Calculated properties

Fd-3m YPt2(110) on Fm-3m GeTe(110) by r2SCAN+rVV10 (remark: this method failed a lab check: work of separation) → W_sep 2.25 J/m2
ordered Mg0.25Zn0.75Se (I-42m) by r2SCAN → density ρ 4.72 g cm⁻³, E_hull (compound itself excluded from the hull) 11 meV per atom, cohesive energy of the solid 3.02 eV atom⁻¹